DFT results

| Formula | Space group | System | Method | Remark | Calculated lowest direct bandgap [eV] |
|---|---|---|---|---|---|
| orthorhombic InCd₂KSe₂S₂ | Fmm2, #42 | - | HSE12 | - | 2.182 |
| rhombohedral SnTiHfS₆ | R3, #146 | - | Hartree-Fock | - | 8.163 |
| rhombohedral InScN₂ | R3̄m, #166 | at p = 15 GPa | HSE06 hybrid DFT | - | 4.279 |
| trigonal HfAgRbF₆ | P312, #149 | using the KAgHfF₆ cell parameters | optB88-vdW | - | 3.215 |
| tetragonal TaLiNa₂S₄ | P4̄2m, #111 | -2% [100] uniaxial strain | EV93 | - | 3.482 |
| monoclinic GaAlIn₂NAs₃ | Cm, #8 | - | DFT-LDA | doubtful: the gap is so narrow that the bands may be crossed or inverted | 0.082 |
| chalcopyrite ZnSiN₂ | - | +2.4% (001) biaxial strain, out-of-plane dimension fixed | HSE06 hybrid DFT | - | 4.556 |
| GaAl5As6 | C222 | - | M08-HX | - | 3.962 |